LaRhAs2 in Cmcm / r²SCAN / Fermi-level DOS projected onto La 5d orbitals (per eV per La atom) 0.27 / Fermi-level DOS projected onto La 4f orbitals (per eV per La atom) 0.086 / Fermi-level DOS projected onto Rh 4d orbitals (per eV per Rh atom) 0.38 / Fermi-level DOS projected onto As 4s orbitals (per eV per As atom) 0.033 / Fermi-level DOS projected onto As 4p orbitals (per eV per As atom) 0.22
C$_{18}$H$_{26}$CuN$_{4}$O$_{4}$S$_{2}$ in P$\bar{1}$, triclinic / r2SCAN+rVV10 / V/N 8.8 A^3/atom
stannous fluoride in P$\bar{3}$m1, trigonal / r2SCAN+rVV10 / valence-band hole effective mass within the ab plane 1.6 m_e / hole effective mass along the c axis 6.1 m_e
BaMgCuAs$_{2}$ in I$\bar{4}$m2, tetragonal / r²SCAN / mean Bader charge on barium atoms 1.36 e / mean Bader charge on magnesium atoms 1.61 e / mean Bader charge on copper atoms 0.02 e / mean Bader charge on arsenic atoms -1.49 e